Calculated properties

[MACE-MPA-0 (machine-learned potential)] Ru2Co2NiAl5 (Amm2): formation energy = -0.65 eV/atom